Formula & Symmetry & Case & Theory & Result \\
\hline
tetragonal CaCdO$_2$ & P4/mmm & - & DFT-PBEsol & ρ 5.357 g cm⁻³; average distance from each atom to its closest neighbor 2.260 Å; cell length a 4.261 Å; unit cell dimension c 3.150 Å; mean bond length between the Cd site and its 4 nearest neighbours 2.130 Å \\
orthorhombic MnCoNi$_6$ & Pmm2 & +2% uniaxial deformation along [010] & MEAM (force field) & total energy per atom referenced to zero strain 2.955 meV/atom; σ (uniaxial, tension positive) 4.100 GPa \\